{"formula": "Mg4Ir2Au", "sg": "I4/mmm, no. 139", "xc": "r2SCAN", "states at the Fermi level [per eV per atom]": 0.28}
{"formula": "Yb4Bi3O12", "sg": "P1, no. 1", "xc": "r2SCAN", "volume [Å³/atom]": 13.9}
{"formula": "Hf5In2", "sg": "C2/m", "xc": "r2SCAN", "mean Bader basin volume (Hf) [Å³]": 20.3, "mean Bader basin volume (In) [Å³]": 25.8}
{"formula": "BaAg2Ga", "sg": "R-3m, no. 166", "xc": "r2SCAN", "electrons per atom (filled shells, Ba 5p)": 6.0, "band centre from the Fermi level (filled shells, Ba 5p) [eV]": -14.21, "electrons per atom (filled shells, Ag 4d)": 9.8, "band centre from the Fermi level (filled shells, Ag 4d) [eV]": -5.09, "electrons per atom (filled shells, Ga 4s)": 1.5, "band centre from the Fermi level (filled shells, Ga 4s) [eV]": -6.33}
{"formula": "K3Ca2NpO6", "sg": "C2/m", "xc": "r2SCAN", "energy above hull [meV/atom]": 0.0, "cohesive energy [eV/atom]": 5.09, "density [g/cm³]": 4.58, "formation energy with spin-orbit coupling [eV/atom]": -2.757}
{"formula": "Ta4CrMn", "sg": "P4/mmm", "xc": "r2SCAN", "reflectance (450 nm) [%]": 59, "reflectance (550 nm) [%]": 58, "reflectance (633 nm) [%]": 58, "reflectance (650 nm) [%]": 58}
{"formula": "Y2ZrGa9", "sg": "P4/mmm, no. 123", "xc": "r2SCAN", "reflectance (450 nm) [%]": 67, "reflectance (550 nm) [%]": 67, "reflectance (633 nm) [%]": 66, "reflectance (650 nm) [%]": 66}
{"formula": "Ti3Cu4Ga2", "sg": "C2/m, no. 12", "xc": "r2SCAN", "elastic constant (C44) [GPa]": 66.2, "elastic constant (C55) [GPa]": 71.5, "elastic constant (C66) [GPa]": 76.6, "elastic constant (C15) [GPa]": -28.5, "elastic constant (C25) [GPa]": -4.3, "elastic constant (C35) [GPa]": -16.5}